## NiFeO2 (P3m1), -3.6% equibiaxial strain in (0001)
SevenNet-0 (machine-learned potential) results
strain-induced change in total energy: 18.60 meV per atom
average in-plane stress (σ_xx + σ_yy)/2 (tensile > 0): -7.688 GPa

## Ge2Sn (P3m1), -0.75% equibiaxial strain in (0001)
DFT-PBE results
remark: doubtful
strain-induced change in total energy: 1.168 meV per atom

## ordered CuS0.5Se0.5 (P3m1), -2.25% equibiaxial strain in (0001), other strain components zero
SevenNet-0 (machine-learned potential) results
strain-induced change in total energy: 9.718 meV per atom
average in-plane stress (σ_xx + σ_yy)/2 (tensile > 0): -3.819 GPa

## HfZrSn2Se8, sheet, -1.2% uniaxial strain in its plane, at right angles to a shortest lattice vector
DFT-PBEsol results
strain-induced change in total energy: 1.003 meV per atom
in-plane uniaxial stress (+ tensile, − compressive): -0.640 N/m

## 2H-gold, -0.8% equibiaxial strain in (11-20)
DFT-PBE results
remark: doubtful
strain-induced change in total energy: -0.515 meV per atom

## ilmenite nickel titanate (R-3), under uniaxial strain of +1.2% in the [1-100] direction
PET-OMat-S (machine-learned potential) results
strain-induced change in total energy: 0.983 meV per atom
uniaxial tensile stress (negative in compression): 2.619 GPa

## ZnCu2GeTe4 (I-42m), under uniaxial strain of -1.5% in the [001] direction
DFT-r2SCAN results
strain-induced change in total energy: 0.773 meV per atom
uniaxial tensile stress (negative in compression): -0.615 GPa

## Ga3SbS4 (I4/mmm), -4.5% equibiaxial strain in (001), other strain components zero
DFT-PBE results
strain-induced change in total energy: 47.07 meV per atom
average in-plane stress (σ_xx + σ_yy)/2 (tensile > 0): -9.234 GPa

## GaAl2ScO6 (R3), +3.38% shear, axes [1-100] and [0001]
MACE-MPA-0 (machine-learned potential) results
strain-induced change in total energy: 3.136 meV per atom
shear stress: 3.015 GPa

## ordered MnGa0.5Al0.5Ge (P4mm), -0.8% equibiaxial strain in (110)
MACE-MPA-0 (machine-learned potential) results
strain-induced change in total energy: 1.268 meV per atom
average in-plane stress (σ_xx + σ_yy)/2 (tensile > 0): -1.751 GPa

## Ni2TiBaSb2 (R3m), under uniaxial strain of -2% in the [0001] direction
MACE-MPA-0 (machine-learned potential) results
strain-induced change in total energy: 2.503 meV per atom
uniaxial tensile stress (negative in compression): -1.746 GPa

## ZrSiC2 (P63mc), -3% biaxial strain in the (10-10) plane
DFT-PBEsol results
strain-induced change in total energy: 22.57 meV per atom
average in-plane stress (σ_xx + σ_yy)/2 (tensile > 0): -9.180 GPa

## W6Mo (R-3), +3% biaxial strain in the (0001) plane
EAM (force field) results
strain-induced change in total energy: 47.08 meV per atom
average in-plane stress (σ_xx + σ_yy)/2 (tensile > 0): 15.40 GPa

## NbMo2CN2 (P3m1), +3% shear strain between [0001] and [11-20]
MACE-MPA-0 (machine-learned potential) results
strain-induced change in total energy: 2.699 meV per atom
shear stress: 2.725 GPa

## ordered AlSe0.5S0.5 (P-6m2), -2.4% equibiaxial strain in (0001)
PET-OMAD-S+D3(BJ) (machine-learned potential) results
strain-induced change in total energy: 10.34 meV per atom
average in-plane stress (σ_xx + σ_yy)/2 (tensile > 0): -3.317 GPa

## Cr2ThSi2 (I4/mmm), +2% equibiaxial strain in (001)
PET-OMat-S (machine-learned potential) results
strain-induced change in total energy: 5.701 meV per atom
average in-plane stress (σ_xx + σ_yy)/2 (tensile > 0): 2.570 GPa

## β-tin selenide (Cmcm), +1% equibiaxial strain in (010)
DFT (LDA) results
strain-induced change in total energy: 2.244 meV per atom
average in-plane stress (σ_xx + σ_yy)/2 (tensile > 0): 1.393 GPa

## MgZnCl4 (P-4m2), -1% uniaxial strain along [110]
rev-vdW-DF2 results
strain-induced change in total energy: 0.097 meV per atom
uniaxial tensile stress (negative in compression): -0.112 GPa

## TiTa5Al2C4 (P3m1), -2.4% uniaxial strain along [11-20], other dimensions held
PET-MAD-S 1.6 (machine-learned potential) results
strain-induced change in total energy: 7.532 meV per atom
uniaxial tensile stress (negative in compression): -7.843 GPa

## alpha-Ga2O3 (R-3c), -1.5% biaxial strain in the (11-20) plane, other dimensions held
GFN1-xTB (tight binding) results
strain-induced change in total energy: 4.704 meV per atom
average in-plane stress (σ_xx + σ_yy)/2 (tensile > 0): -5.032 GPa

## 27R-silicon carbide (R3m), +0.5% equibiaxial strain in (0001)
Vashishta (force field) results
strain-induced change in total energy: 0.729 meV per atom
average in-plane stress (σ_xx + σ_yy)/2 (tensile > 0): 2.233 GPa

## Ge3Si5 (Cm), +1.5% biaxial strain in the (100) plane
Tersoff (force field) results
strain-induced change in total energy: 5.181 meV per atom
average in-plane stress (σ_xx + σ_yy)/2 (tensile > 0): 2.452 GPa

## ordered Mg0.4Cd0.2Zn0.4O (R3m), under uniaxial strain of +1.5% in the [0001] direction
PET-OMAD-S (machine-learned potential) results
strain-induced change in total energy: 1.407 meV per atom
uniaxial tensile stress (negative in compression): 2.490 GPa

## ordered CuIn0.5Ga0.5O2 (P-3m1), +2.4% equibiaxial strain in (0001)
PBE+D4 results
strain-induced change in total energy: 8.572 meV per atom
average in-plane stress (σ_xx + σ_yy)/2 (tensile > 0): 4.671 GPa